First-principles data

We ran r2SCAN shifted to the HSE06 gap on RbZn₄(BO₃)₃ (P2/c, #13) and found that its onset of direct absorption at 1 per μm is 5.44 eV, its calculated onset above band gap is 0.68 eV, its onset of direct absorption at 10 per μm is 6.70 eV, its direct absorption at 589 nm is 0.00 per μm and its efficiency of an ideal solar cell 0.5 μm thick by direct absorption is 0.0 %.
When BaCu3Si (P4/nmm) is calculated with r2SCAN, the states at the Fermi level is 0.43 per eV per atom.